r2SCAN run on Cu2Ga2Ge (P-3m1), on the lattice of Rh2Ga2Ge finished: DOS within ~0.2 eV of E_F = 0.325 states/eV per atom, direction-averaged Drude plasma frequency = 7.508 eV, basal-plane Drude plasma energy ħω_p = 7.493 eV, ω_p ∥ c = 7.538 eV, direction-averaged ρλ = 9.539 10⁻¹⁶ Ω m², basal-plane ρλ = 9.683 10⁻¹⁶ Ω m²
PBEsol run on Cu3Au-type Ni3Pt, +0.5% biaxial strain parallel to (001) finished: DOS within ~0.2 eV of E_F = 1.610 states/eV per atom, mean Fermi velocity ⟨v_F⟩ = 2.577 10⁵ m/s, spin polarization P close to the Fermi level = -62.90 %, largest local magnetic moment (spin contribution) = 0.719 μ_B, E_strained − E_unstrained = 0.542 meV/atom, average of the two in-plane principal stresses (tension taken as positive) = 1.448 GPa